Computed values

Calculations on cesium silver bismuth bromide double perovskite with GGA-PBEsol yield a static dielectric constant of 15.

Calculations on ordered Mg0.5Hg0.5S in P-4m2, No. 115 (biaxial ε_∥ = -2.4%, (001) plane) with GGA-PBEsol (remark: doubtful) yield a static dielectric constant of 12.

Calculations on ordered InGa0.5Al0.5O3 in P-6m2, No. 187 (uniaxially strained by +1.6% along [0001]) with GGA-PBE yield a static dielectric constant of 12.

Calculations on silica (SiO2) in C2/c, No. 15 with GGA-PBE yield a static dielectric constant of 4. Experiment gives SiO2 (amorphous, silica glass) a static permittivity of 3.8 (298 K).